| crystal | case | theory | remark | result |
|---|---|---|---|---|
| the gas-phase reaction V(NtBu)H3 → V(NtBu)H2 + H | - | a collision-limit estimate on r2SCAN-D4//PBE0-D3(BJ) | not checked against measurements | upper limit of log10 k∞ (k∞ in s⁻¹) at 200 °C -9.1; upper limit of log10 k∞ (k∞ in s⁻¹) at 300 °C -4.4; upper limit of log10 k∞ (k∞ in s⁻¹) at 400 °C -1.2 |
| Ir(CO)3* + AlH3Cl* → IrH(CO)3* + AlH2Cl* step on the (110) surface of IrAl with mixed Al/Ir termination | - | harmonic transition-state theory on RPBE//rev-vdW-DF2 | a bond is so stretched that an adsorbate may be little more than its pieces | log10 of the forward rate constant in site⁻¹ s⁻¹ at 200 °C and unit coverages 5.0; log10 of the forward rate constant in site⁻¹ s⁻¹ at 300 °C and unit coverages 6.4; log10 of the forward rate constant in site⁻¹ s⁻¹ at 400 °C and unit coverages 7.4; log10 of the site-normalized backward rate constant in s⁻¹ at unit coverages, 300 °C 3.5 |
| HCHO* dissociation to CH2* + O* on F/Ir(111) with 13.6 F atoms/nm² | in-plane cell area 1.03 nm² | RPBE//rev-vdW-DF2 | the barrier may be too high, as the path starts above the reactants' lowest state; any barrier to entering the layer is left out | apparent activation energy relative to the gas-phase reactant 0.98 eV |
| beta-Si3N4 | C_N–P_Si complex, charge -1, spin 1/2, on the N site with 3 Si at a mean 1.74 Å, about Cs symmetry, nucleus: N with 2 Si at 1.68 to 1.71 Å and 1 P at 1.82 Å, 1.82 Å from the atom with the most spin, mean of 2 alike | HSE06 hybrid DFT | this charge is never the stable one | site-projected net spin of p character (PAW sphere) 0.075 electrons |